When the etch step (*NH)2(*O)SiF + H(g) → (*NH)(*O)SiHF + *NH• (H• breaking the Si-N back bond, from the Si side; NH in place of two of the site's O neighbours) on silanol-terminated alpha-cristobalite SiO2 (101) surface, 4.9 OH nm⁻², all single silanols (cell area 1.63 nm²) is calculated with HSE06-D3(BJ)//r2SCAN+rVV10 (remark: this method missed its lab check on barriers; semilocal DFT tends to lower or remove radicals' barriers), the activation energy from the adsorbed state is 1.34 eV, the energy of the transition state relative to the isolated reactants is 1.30 eV and the effective activation energy Ea,eff (largest uphill climb from any state to a later one) is 1.34 eV.